Simulation summary

* orthorhombic NbCl$_2$BrI [Immm, #71]: HISS theoretical maximum bandgap in the neighbourhood of the Fermi energy 2.388 eV, theoretical occupied-unoccupied gap 2.388 eV
* orthorhombic AuGaSe$_2$ [Pna2$_1$, #33], (1 0 0) facet, 10.1 Å slab: optB86b-vdW theoretical minimum direct energy gap 0.665 eV
* HfAsO4F [C2/m], Se substituting for O (site 1 of 3), 1 in 16: hybrid DFT (HSE06) theoretical maximum bandgap in the neighbourhood of the Fermi energy 4.388 eV, theoretical occupied-unoccupied gap 4.388 eV
* tetragonal Sc$_2$HfIn$_3$ [P4/mmm, #123]: HSE12s electronic DOS in a window of about ±0.2 eV centered on the Fermi energy 0.727 states/eV per atom
* tetragonal La$_5$RuTe$_4$ [I4/m, #87], (0 0 1) facet, 12.8 Å slab: hybrid DFT (HSE06) E$_{vac}$ − E$_F$ 3.21 eV
* LaTi2Rh2 [I4/mmm], neutral Ti vacancy, 25-atom cell: DFT (r2SCAN) average nearest-neighbor outward relaxation at the defect site 0.146 angstrom, greatest distance moved by any host atom 0.149 angstrom
* orthorhombic YAlO$_3$ [Pnma, #62], tin incorporated on the yttrium sublattice (SnY), 1 of 8 replaced: DFT-PBEsol energy of substitution 6.91 eV
* tetragonal SrPdMnGe$_2$ [I$\bar{4}$m2, #119], neutral manganese antisite on the palladium site (MnPd), 25-atom supercell, referenced to the pure elements: DFT (r2SCAN) (remark: doubtful: the run may have ended in a false, metastable or unconverged electronic or spin state) energy of formation 0.92 eV